Computed values

Formula  Symmetry  System  Functional  Remark  Surface energy σ [J/m^2]
tetragonal In1 Pd2 Zr1  P4/mmm  (110) facet, t_film = 7.2 Å  PET-MAD-S 1.6 (machine-learned potential)  -  1.17
CuSbTe  Pnma  (110) surface, 8.2 Å film  HSE06  doubtful: it includes the strain energy of another functional's geometry  0.44
tetragonal Cu1 Nb1 Ru2 Ta2  P4mm  (110) facet, t_film = 8.5 Å  HSE12s  doubtful: it includes the strain energy of another functional's geometry  2.33
hexagonal N4 Ta1 W3  P-6m2  (11-20) facet, t_film = 7.2 Å  vdW-DF3-opt2  doubtful: it includes the strain energy of another functional's geometry  2.37